1. the reaction TiCl4* + SiI3* → TiCl3* + SiClI3* on Si-terminated C49-TiSi2(021) (axes a < c < b): optB88-vdW//rev-vdW-DF2 (remark: this method puts whole depositions too far uphill; the surface itself rearranges; an adsorbate has partly split) reaction energy (each species adsorbed separately) 0.18 eV
2. GaSb(110) surface without adsorbates, reaction PH3(g) → PH2* + H* (dissociative adsorption; PH2 goes to the Ga atom and H to the Sb atom) at two bonded surface atoms (bare Ga and bare Sb), 1.58 nm² cell: ωB97M-V//r2SCAN+rVV10 (remark: r2SCAN+rVV10 missed its lab check on barriers) activation barrier (from the adsorbed state) 1.72 eV, transition-state energy (relative to the separated reactants) 0.95 eV, reverse barrier 1.00 eV
3. Ru(101̄0) bearing 6.5 terrace Cl per nm², etch step *RuO2Cl + *Cl → RuO2Cl2(g) (the Ru is an adatom, and takes Cl from the terrace), 0.92 nm² cell: RPBE//r2SCAN+rVV10 (remark: not checked against measurements; a higher saddle may lie on the way; its electronic state is in doubt; r2SCAN+rVV10's magnetism here may be an artefact; the product is barely a minimum; the saddle may be that of another motion) reverse barrier (from the adsorbed products) -0.04 eV
4. ferroelectric orthorhombic HfO₂, La_Hf-V_O pair, charge 0, spin 1/2, on the O site with 3 Hf at a mean 2.10 Å, about C1 symmetry, nucleus: La with 7 O at 2.30 to 2.82 Å, part of the defect, 3.68 Å from the atom with the most spin: HSE06 (remark: hardly checked against measurements for such a metal; the electron may be partly the host's own; the isotropic part lacks core polarization) isotropic ¹³⁹La hyperfine coupling a 404 MHz, axial ¹³⁹La hyperfine coupling b (A∥ = a + 2b) 45.4 MHz
5. W in Im3̄m, vacancy-mediated Be diffusion, on W's site, paired with a vacancy of W: RPBE on r2SCAN geometries (remark: not checked against measurements) migration barrier (in all three dimensions) 1.67 eV, top of the highest hop in which the guest moves (above the lowest guest-vacancy pair) 0.27 eV, solute-vacancy binding energy (positive if they attract) 0.04 eV
6. 12.8 Cl atoms nm⁻² on initially bare CoSi₂(111) ending in a Si-Co-Si trilayer, removal of one surface atom as SiCl4(g), 1.10 nm² cell: rev-vdW-DF2//r2SCAN+rVV10 (remark: not checked against measurements; a rebuilt layer, which a real surface needn't reach; an upper bound) removal energy (at the easiest site found, with any ligands taken from the surface) 0.69 eV
7. the aqueous cleavage of the Ge-O bond of GeF3-OSi(OH)3 (a cluster model of a silicate of Ge) by H3PO4, 3 further explicit waters, etchant at 1 mol/L, an alternative to the lowest path found, associative path: PBE0-D3(BJ)/SMD//B3LYP-D4 (remark: this method missed its lab check; rough, as a constrained structure stands in for a saddle) Gibbs energy barrier at 25 °C (largest rise from the reactants or any minimum reached first) 49.8 kJ/mol
8. interstitial Li near the a-SiO₂/a-InGaZnO₄ interface, 0.7 Å into the amorphous SiO2 from interface 2, bonded to 3 O at charge +1: r2SCAN (remark: one site in one model; shallow levels aren't counted) stable charge across the gap of amorphous InGaZnO4 1 e
9. silicon (100) (clean p(2×2) asymmetric-dimer starting surface, HBr uptake 5.1 nm⁻²), recoil ejection of SiH2 from the surface, kick along the outward normal to the group SiH2 as a whole, which has 2 Si-Si bonds to the surface and whose Si lies 2.05 Å below the highest atom, 1.18 nm² cell at 0 K: PBEsol on r2SCAN geometries (remark: the same calculation in r2SCAN missed its lab check on differences between elements' cohesive energies) frozen-atom removal energy (to take neutral SiH2 far away with every atom frozen) 5.13 eV
10. gas-phase dissociative electron attachment e⁻ + FeCpEt(CO)2 → FeCp(CO)2 + C2H5⁻: r2SCAN-D4//ωB97X-D3(BJ) (remark: not checked against measurements) thermochemical threshold energy at 0 K 2.05 eV
11. (001) surface of hydroxylated monoclinic ZrO₂, 7.5 bridging OH groups per nm², following adsorption of 1.9 HF per nm², reaction HF(g) → HF(surface, split or whole), 1.07 nm² cell: RPA@PBEsol//r2SCAN+rVV10 (remark: not checked against measurements) mean reaction energy (from zero up to this coverage) -1.39 eV
12. tetragonal SrTiO3 in I4/mcm, Cu on Ti's site, net spin 2 μB at charge -1 and 1 μB at charge -2: r2SCAN + one-dimensional multiphonon theory with HSE06 coupling (remark: depends on the cell's size; may include a distortion of the host itself; from an extrapolated curve; depends on where the coupling is taken; such values missed their lab check badly, and real capture can be far faster) direct multiphonon capture cross-section at 300 K (electron capture at charge -1) 1.7e-15 cm²